- Mg6Si2N in Fm-3m: r²SCAN mean Bader basin volume V_Bader of Mg 6.4 Å3, mean Bader basin volume V_Bader of Si 43.5 Å3, mean Bader basin volume V_Bader of N 19.3 Å3
- YTh2P3 in Immm: r²SCAN mean Bader basin volume V_Bader of Y 15.7 Å3, mean Bader basin volume V_Bader of Th 22.5 Å3, mean Bader basin volume V_Bader of P 28.9 Å3